amorphous InGaZnO4 with 6.9 OH per nm², adsorbed product of the step O-H* + O-MoF5* → (O)2MoF4* + HF (earlier: MoF6 binds at O-H and loses F as HF), coverage 0.86 per nm² by r²SCAN on r²SCAN+rVV10 geometries (remark: one small patch, and a learned potential made the glass; the surface is metastable, as it has a lower form; the product may have lower forms) -> change in vacuum level on adsorption (after minus before) 0.59 eV
fluorinated wurtzite ZnO(101̄0) with 11.9 F per nm², intact adsorbed MoF6, areal coverage of 0.75 per square nanometer by r²SCAN on r²SCAN+rVV10 geometries (remark: the surface is metastable, as it has a lower form; partly dissociated, with a bond stretched by over 18%; at best metastable, as a reacted form is lower; a bond of the surface opens) -> change in vacuum level on adsorption (after minus before) -0.04 eV
clean Si₀.₅Ge₀.₅(100)-p(2×2) with buckled dimers, reacted ZnEt2 (split into C2H5Zn (on Ge) and C2H5 (on Si)), areal coverage of 0.82 per square nanometer by r²SCAN on r²SCAN+rVV10 geometries (remark: one random arrangement of the alloy; other products may be lower) -> change in vacuum level on adsorption (after minus before) -0.58 eV
dimerized Ge(100) (2×1) with a monolayer of H, one on each dimer atom, reacted ClF3 (split into ClF (on H) and 2 × F (on Ge)), areal coverage of 0.78 per square nanometer by r²SCAN on r²SCAN+rVV10 geometries (remark: other products may be lower) -> change in vacuum level on adsorption (after minus before) 0.95 eV
α-cristobalite SiO₂(101) surface with 4.9 single silanol groups per nm², adsorbed product of the step O-SiHCl2* + O3 → O-SiCl2(OOOH)* (earlier: SiHCl3 binds at O-H and loses Cl as HCl), areal coverage of 0.61 per square nanometer by r²SCAN on r²SCAN+rVV10 geometries (remark: the product may have lower forms) -> change in vacuum level on adsorption (after minus before) 0.21 eV
clean GaN(101̄0) slab, reacted hexafluoroacetylacetone (enol) (split into C5HF6O2 (on Ga and N) and H (on N)), areal coverage of 1.01 per square nanometer by r²SCAN on r²SCAN+rVV10 geometries (remark: other products may be lower) -> change in vacuum level on adsorption (after minus before) 0.34 eV
La₂O₃(0001) (hexagonal, hydroxylated, 10.0 OH/nm²), adsorbed product of the step O-H* + O-Hf(C5H5)(NMe2)2* → (O)2Hf(C5H5)(NMe2)* + HNMe2 (earlier: HfCp(NMe2)3 binds at O-H and loses NMe2 as HNMe2), areal coverage of 0.83 per square nanometer by r²SCAN on r²SCAN+rVV10 geometries (remark: one of several forms of this termination; the surface is metastable, as it has a lower form; the product may have lower forms) -> change in vacuum level on adsorption (after minus before) 0.34 eV
silicon (100) surface (2×1) whose dimers each carry one hydrogen atom and one NH₂ group, with all the groups on the same side of the row, intact adsorbed TaCl5, areal coverage of 0.85 per square nanometer by r²SCAN on r²SCAN+rVV10 geometries -> change in vacuum level on adsorption (after minus before) 0.87 eV
adsorbate-free 4H-SiC(112̄0) surface, intact adsorbed acetylacetone (enol), areal coverage of 0.93 per square nanometer by r²SCAN on r²SCAN+rVV10 geometries (remark: at best metastable, as a reacted form is lower) -> change in vacuum level on adsorption (after minus before) -0.35 eV
hydroxylated (1̄11) facet of m-HfO₂ bearing 2.3 terminal and 2.3 bridging OH groups plus 2.3 adsorbed H₂O per nm², intact adsorbed Mo(CO)6, areal coverage of 0.76 per square nanometer by r²SCAN on r²SCAN+rVV10 geometries -> change in vacuum level on adsorption (after minus before) -0.29 eV
hydroxylated m-ZrO₂(1̄11) at a bridging OH coverage of 4.5 nm⁻², intact adsorbed Si(nPr)Cl3, areal coverage of 0.75 per square nanometer by r²SCAN on r²SCAN+rVV10 geometries (remark: partly dissociated, with a bond stretched by over 18%; at best metastable, as a reacted form is lower; a bond of the surface opens) -> change in vacuum level on adsorption (after minus before) 0.41 eV
clean β-Si₃N₄(101̄0) slab, intact adsorbed HfCl4, areal coverage of 0.76 per square nanometer by r²SCAN on r²SCAN+rVV10 geometries (remark: partly dissociated, with a bond stretched by over 18%; at best metastable, as a reacted form is lower) -> change in vacuum level on adsorption (after minus before) -0.29 eV